Calculated properties

[CCSD(T)//ωB97X-D3(BJ)] the gas-phase dissociative electron attachment e⁻ + CuCp(C2H4) → Cu(C2H4)⁻ (as loosely held pieces) + Cp (remark: not checked against measurements): thermochemical threshold energy at 0 K = 3.20 eV
[PBE0-D3(BJ)//ωB97X-D3(BJ)] gas-phase dissociative ionization e⁻ + BMe2(NC4H8) → BMe(NC4H8)⁺ + CH3 + 2 e⁻, ligand: pyrrolidino (remark: not checked against measurements): thermochemical threshold energy at 0 K = 9.82 eV
[r2SCAN-D4//ωB97X-D3(BJ)] the gas-phase dissociative ionization e⁻ + As(OH)(OiPr)2 → As(OH)(OiPr)⁺ + OiPr + 2 e⁻ (remark: not checked against measurements): thermochemical threshold energy at 0 K = 10.22 eV
[B2GP-PLYP-D3(BJ)//ωB97X-D3(BJ)] the gas-phase dissociative ionization e⁻ + WF5(NiPr2) → WF5 + NiPr2⁺ (rearranged) + 2 e⁻ (remark: not checked against measurements): thermochemical threshold energy at 0 K = 7.92 eV
[ωB97M-V//ωB97X-D3(BJ)] gas-phase dissociative ionization e⁻ + MnCp(CO)2(OH2) → Mn(CO)2(OH2) + Cp⁺ + 2 e⁻ (remark: not checked against measurements; the double hybrid and the other functionals disagree; spin-contaminated): thermochemical threshold energy at 0 K = 12.14 eV
[PBE0-D3(BJ)//ωB97X-D3(BJ)] gas-phase dissociative ionization e⁻ + Si(OMe)3(Me-amd) → Si(OMe)2(Me-amd)⁺ + OCH3 + 2 e⁻, Me-amd: N,N'-dimethylacetamidinato (remark: not checked against measurements): thermochemical threshold energy at 0 K = 8.74 eV
[ωB97M-V//ωB97X-D3(BJ)] the gas-phase dissociative electron attachment e⁻ + BMe2(NiPr2) → BMe2⁻ + NiPr2 (remark: not checked against measurements): thermochemical threshold energy at 0 K = 5.10 eV
[PBE0-D3(BJ)//ωB97X-D3(BJ)] gas-phase dissociative ionization Mn(OH)(hfac) + e⁻ → Mn(OH) + hfac⁺ (rearranged) + 2 e⁻, hfac: hexafluoroacetylacetonato (remark: not checked against measurements): thermochemical threshold energy at 0 K = 14.65 eV